| formula | symmetry | case | functional | remark | result | lab value |
|---|---|---|---|---|---|---|
| Ge3 S1 Se1 Sn1 Te2 | P1, no. 1 | - | SG4 | - | volume 24.2 Å³ per atom | - |
| Ag4 Ge2 Hg1 S7 | Cc, no. 9 | manganese substitutional on silver (site 2 of 4), sublattice concentration 1/8 | r2SCAN+rVV10 | - | substitution energy -0.90 eV | - |
| Al6 Ba1 Rh1 | P4/mmm, no. 123 | - | LDA (VWN) | - | density of states within about 0.4 eV of the Fermi level 0.391 states/eV per atom | - |
| Ag2 Al2 Co1 | R3m, no. 160 | (11-20) face, thickness t = 8.4 Å | DFT (r2SCAN) | - | density of states within about 0.2 eV of the Fermi level 0.427 states/eV per atom; spin polarisation near the Fermi level -11.30 %; largest spin moment on one atom 1.875 μB | - |
| WMo9 | P4/mmm | (110) surface, 6.6 Å film | hybrid DFT (HSE06) | doubtful: it includes the strain energy of another functional's geometry | surface energy 3.40 J/m² | - |
| body-centered cubic strontium | - | (111) face, thickness t = 13.5 Å | PBEsol+D3(BJ) | - | work function 2.48 eV | Sr (phase not stated): work function 2.59 eV (polycrystal, not well substantiated, thermionic) |
| Ge1 V6 W1 | Amm2, no. 38 | neutral vanadium-site vacancy (site 1 of 4), 32-atom supercell | DFT (PBEsol) | - | density of states within about 0.4 eV of the Fermi level 0.987 states/eV per atom | - |
| Sr2SiO4 | Fddd | (001) surface, 9.7 Å film | PBEsol+D3(BJ) | doubtful: it includes the strain energy of another functional's geometry | surface energy 1.10 J/m² | - |
| Hf1 Pd1 Sn1 | P63mc, no. 186 | zirconium substitutional on hafnium, sublattice concentration 1/12 | MACE-MPA-0 (machine-learned potential) | - | substitution energy -0.27 eV | - |
| Ba1 Ca2 Mg2 Sn2 | R-3m, no. 166 | zinc substitutional on magnesium, sublattice concentration 1/8 | DFT (r2SCAN) | - | substitution energy 0.03 eV | - |
| InSnGaF6 | P3 | - | rVV10 | - | elastic constant C13 11.20 GPa; elastic constant C33 17.95 GPa; elastic constant C44 13.12 GPa; Poisson's ratio (Hill average) 0.285 | - |
| Au5 Cu6 Zn1 | Immm, no. 71 | (001) face, thickness t = 5.9 Å | AM05 | doubtful: it includes the strain energy of another functional's geometry | surface energy 1.64 J/m² | - |
| titanium(IV) oxide-II | Pbcn, no. 60 | arsenic substitutional on titanium, sublattice concentration 1/8 | optB88-vdW | doubtful: it includes the strain energy of another functional's geometry | substitution energy 8.02 eV | - |
| Au2 Bi1 Cu4 Sn5 | P3m1, no. 156 | neutral gold-site vacancy (site 1 of 2), 36-atom cell, chemical potentials of the pure elements | PET-MAD-S 1.6 (machine-learned potential) | - | defect formation energy 1.08 eV | - |
| As1 Gd1 O1 Zn1 | P4/nmm, no. 129 | neutral zinc-site vacancy, 32-atom supercell | DFT (PBEsol) | - | largest shift of a host atom 0.164 Å | - |
| Br6 Cs2 Ta1 | Fm-3m, no. 225 | - | hybrid DFT (HSE06) | - | calculated band gap 0.00 eV | - |
| Li1 Lu1 Rh1 Sb1 | Imm2, no. 44 | - | DFT (PBEsol) | - | shear modulus (Hill average) 58.48 GPa; Young's modulus (Hill average) 149.6 GPa; Poisson's ratio (Hill average) 0.279; longitudinal speed of sound in a polycrystal 4.386 km/s; transverse speed of sound in a polycrystal 2.429 km/s; elastic Debye temperature 313.1 K | - |
| Al1 C2 Hf4 Se1 | P-6m2, no. 187 | - | SCAN | - | density of states within about 0.4 eV of the Fermi level 0.229 states/eV per atom | - |
| As1 Mo1 P1 | P1, no. 1 | - | DFT (PBEsol) | - | volume 15.5 Å³ per atom | - |
| Al8 C3 N4 | R-3m, no. 166 | hydrogen substitutional on carbon (4-fold site), sublattice concentration 1/9 | hybrid DFT (HSE06) | - | substitution energy 1.00 eV | - |
| As1 Mn2 Ni1 | F-43m, no. 216 | - | PET-OMat-S (machine-learned potential) | - | volume 12.3 Å³ per atom | - |
| Pb4 S1 Se4 Sn1 | R3m, no. 160 | - | hybrid DFT (HSE06) | - | calculated band gap 0.53 eV | - |
| Rh4 Si2 Y1 | P42/mnm, no. 136 | - | DFT (PBEsol) | - | density of states within about 0.4 eV of the Fermi level 0.637 states/eV per atom | - |
| P2 Sb1 Sn4 | R-3m, no. 166 | - | DFT (r2SCAN) | - | lattice constant a 4.108 Å; lattice constant c 36.38 Å | - |
| H1 Hg1 I1 | P1, no. 1 | - | r2SCAN+D3(BJ) | - | mean electron mass 0.43 electron masses | - |
| Ge2 Si1 Ti6 | P31m, no. 157 | neutral germanium-site vacancy, 54-atom supercell | HISS | - | density of states within about 0.4 eV of the Fermi level 0.463 states/eV per atom | - |
| Cs2 Se2 Sn1 Te2 Zn1 | C2, no. 5 | - | hybrid DFT (HSE06) | - | calculated band gap 2.25 eV | - |
| Fe4 Pd3 Pt2 | C2/m, no. 12 | (100) face, thickness t = 8.0 Å | DFT (r2SCAN) | - | work function 4.40 eV | - |
| Mg4Pt5Al | P4/mmm | neutral Mg-on-Pt antisite (site 1 of 3), 40-atom cell, from the pure elements | DFT (PBEsol) | - | defect formation energy 1.53 eV | - |
| I3 K2 Na1 | Immm, no. 71 | (100) face, thickness t = 7.2 Å | DFT (PBEsol) | - | calculated band gap 3.12 eV | - |
| Mn1 Sn2 Y6 | P-62m, no. 189 | - | DFT (PBEsol) | - | volume 26.7 Å³ per atom | - |
| Cu7 Ga1 Si2 | I4/mmm, no. 139 | (100) face, thickness t = 4.0 Å | DFT (PBEsol) | doubtful: the cells may differ in a second way, such as a distortion that only some of them made, so their differences needn't come from the stated change | surface energy 1.14 J/m² | - |